Task: estimate the DFT (r2SCAN) result for a (110) slab of B2 AuZn (space group Pm-3m, no. 221).
Answer: WF 4.86 eV

Q: What does DFT (r2SCAN) give for the (001) surface of ZrPt (space group Cmcm)?
A: The WF is 4.00 eV.

Task: estimate the DFT (r2SCAN) result for a (103) slab of Re2Al (space group I4/mmm, no. 139).
Answer: WF 5.12 eV

Task: estimate the DFT (r2SCAN) result for a (111) slab of L12 Zr3Al.
Answer: WF 4.11 eV

Q: What does DFT (r2SCAN) give for a (100) slab of NbTc (space group Pm-3m, no. 221)?
A: The WF is 3.24 eV.

Task: estimate the DFT (r2SCAN) result for a (010) slab of Hf2Ti3Ni2Os3 (space group Immm, no. 71) (no spin).
Answer: WF 3.81 eV

Task: estimate the DFT (r2SCAN) result for a (211) slab of B2 ScPt.
Answer: WF 3.42 eV

Task: estimate the DFT (r2SCAN) result for the (211) surface of YCu (space group Pm-3m).
Answer: WF 3.12 eV

Q: What does DFT (r2SCAN) give for a (11-20) slab of LaMgIn (space group P63/mmc, no. 194)?
A: The WF is 3.58 eV.

Q: What does DFT (r2SCAN) give for a (010) slab of CrB-type ZrCo?
A: The WF is 3.75 eV.

Task: estimate the DFT (r2SCAN) result for a (001) slab of YB2C2 (space group P4/mbm, no. 127).
Answer: WF 2.90 eV

Q: What does DFT (r2SCAN) give for the (01-11) surface of δ-Ni2Al3 (space group P-3m1) (no spin)?
A: The WF is 4.42 eV.

Q: What does DFT (r2SCAN) give for a (100) slab of B1 LaSb?
A: The WF is 3.87 eV.

Q: What does DFT (r2SCAN) give for the (110) surface of L12 LaTl3 (space group Pm-3m)?
A: The WF is 3.64 eV.

Task: estimate the DFT (r2SCAN) result for a (111) slab of Sc2OsCu (space group Fm-3m, no. 225).
Answer: WF 3.41 eV

Task: estimate the DFT (r2SCAN) result for a (0001) slab of Th2Ru3Ir3B4 (space group P6/mmm, no. 191).
Answer: WF 4.25 eV

Q: What does DFT (r2SCAN) give for a (101) slab of NbZn (space group P4/mmm, no. 123)?
A: The WF is 4.53 eV.

Task: estimate the DFT (r2SCAN) result for a (001) slab of YWC2 (space group Pnma, no. 62).
Answer: WF 4.40 eV

Task: estimate the DFT (r2SCAN) result for a (001) slab of TiPd (space group Cmcm, no. 63).
Answer: WF 4.20 eV

Task: estimate the DFT (r2SCAN) result for a (001) slab of B19 AuCd (space group Pmma, no. 51).
Answer: WF 4.45 eV

Q: What does DFT (r2SCAN) give for the (111) surface of ThOs2 (space group Fd-3m)?
A: The WF is 2.90 eV.

Task: estimate the DFT (r2SCAN) result for a (001) slab of Os2Al3 (space group I4/mmm, no. 139).
Answer: WF 3.22 eV

Task: estimate the DFT (r2SCAN) result for a (021) slab of MoBe (space group Cmcm, no. 63).
Answer: WF 4.73 eV

Task: estimate the DFT (r2SCAN) result for the (103) surface of HfCo2Si2 (space group I4/mmm) (no spin).
Answer: WF 4.55 eV

Task: estimate the DFT (r2SCAN) result for the (110) surface of VW3 (space group Fm-3m).
Answer: WF 4.80 eV

Q: What does DFT (r2SCAN) give for the (310) surface of YTa4C5 (space group I4/m)?
A: The WF is 3.13 eV.

Task: estimate the DFT (r2SCAN) result for a (111) slab of CsCl-type ScCd.
Answer: WF 3.43 eV

Task: estimate the DFT (r2SCAN) result for a (221) slab of La3Mg (space group Pm-3m, no. 221).
Answer: WF 2.98 eV

Task: estimate the DFT (r2SCAN) result for a (111) slab of Y2RhPd (space group Fm-3m, no. 225).
Answer: WF 3.19 eV

Task: estimate the DFT (r2SCAN) result for a (100) slab of Cu3Al (space group I4/mmm, no. 139).
Answer: WF 4.53 eV

Task: estimate the DFT (r2SCAN) result for a (201) slab of E-phase TiNiSi (no spin).
Answer: WF 4.18 eV

Q: What does DFT (r2SCAN) give for a (10-12) slab of IrB (space group P63/mmc, no. 194)?
A: The WF is 5.20 eV.